Simulation summary

Formula; Case; Method; Remark; Result
Si(001)/Si4O5N2 interface; Si dangling bond (backed by three Si, a centre of the Pb family) near the interface, 0.9 Å into the Si from interface 1, total charge +1, reaction: Si-H → bare Si + H in a nearby bond; r2SCAN meta-GGA; "one path at one site in one model; the same calculation in HSE06 missed its lab check"; energy of the transition state relative to the neutral passivated site alone and a hole at the valence edge of Si 2.22 eV
a Si dangling bond (backed by three Si) near the interface of HfO2/SiO2 on Si(001); 0.4 Å into the Si from interface 1, the upper (001) face of Si against SiO2, total charge +1, reaction: Si-H → bare Si + H in a nearby bond; HSE06 hybrid DFT; "one path at one site in one model; this method missed its lab check"; energy of the transition state relative to the neutral passivated site alone and a hole at the valence edge of Si 2.32 eV
near-interface Si dangling bond (back bonds: 2 Si, 1 O) in SiO2 on Si(001); 1.2 Å into the Si from interface 1, total charge +1, reaction: Si-H → bare Si + H in a nearby bond; r2SCAN meta-GGA; "one path at one site in one model; the same calculation in HSE06 missed its lab check"; "energy of the transition state relative to the neutral passivated site alone and a hole at the valence edge of Si 2.64 eV; energy of the final state relative to the neutral passivated site alone and a hole at the valence edge of Si 2.20 eV"